Simulation summary

When a Zn atom (neighbours O at 1.85, 1.88 and 1.89 Å; nearest metal Zn at 2.73 Å; 2.55 Å from the defect) at an O vacancy holding two H (charge +1; as H2; the missing O was bonded to 1 Ga and 2 Zn; nearest metals Ga at 1.8 Å, Zn at 2.6 Å, Zn at 2.8 Å, In at 3.1 Å and Ga at 3.7 Å) in amorphous InGaZnO4 of low density (4.75 g/cm³) is calculated with HSE06 on r2SCAN geometries (remark: a learned potential made the glass; the structure isn't a minimum in HSE06; this form is never the stable one in HSE06), the net s spin on the atom (in its PAW sphere) is 0.000 electrons, the net p spin on the atom (in its PAW sphere) is 0.003 electrons and the net d spin on the atom (in its PAW sphere) is 0.006 electrons.